Simulation summary

- Al4Sb3As [P-43m], Cl atom occupying an As lattice site, an ordered alloy: DD-RSH-CAM shortest Cl–Al separation, defect charge 0 2.38 Å, off-centre displacement of the Cl atom at charge 0 1.13 Å